Simulation summary

a-InGaZnO<sub>4</sub> at a low density of 5.53 g/cm³, Zn atom (bonded to 4 O; 3.62 Å from the defect) at interstitial H (charge -1; as a hydroxyl; nearest metals Zn at 2.5 Å, Zn at 2.5 Å, Zn at 2.7 Å, Zn at 3.2 Å and Zn at 3.6 Å) | DFT (r2SCAN) (remark: not checked against measurements; a learned potential made the glass; it may ionize in a larger cell; metals trap two of the electrons, and in HSE06 such forms are almost never as stable as charge +1; includes a lasting rearrangement of the glass; without the cell's charged background, about 0.2 eV higher per unit of positive charge; with the core hole its sign may differ) | initial-state Zn 1s binding-energy shift (relative to its element's mean in the defect-free film): 0.32 eV | initial-state Zn 1s binding-energy shift (relative to the same atom without the defect): 0.06 eV